DFT results

zircon-type ZrSiO4, Ag interstitial
functional: r²SCAN
Q_Bader(Ag), q = +3: 1.09 e
Q_Bader(Ag), q = +2: 0.88 e
Q_Bader(Ag), q = +1: 0.56 e
Q_Bader(Ag), q = -1: -0.23 e

2H-MoTe2 (P63/mmc), Ag on Mo's site
functional: r2SCAN+rVV10
remark: this charge state isn't settled
Q_Bader(Ag), q = +2: 0.03 e

ordered inverse spinel SnZn2O4 (P4_122, No. 91), Ag interstitial
functional: r²SCAN
remark: the guest may have taken a host atom's site
Q_Bader(Ag), q = +4: 1.34 e